Computed values

Compound & Space group & Functional & Remark & Energy relative to the composition-weighted average of InAlS$_2$Se and GaAlS$_2$Se in their Cmc21 forms [meV atom⁻¹] \\
\hline
ordered In$_{0.5}$Ga$_{0.5}$AlS$_2$Se & Cm & r²SCAN & doubtful: it includes the strain energy of another functional's geometry & 6.006 \\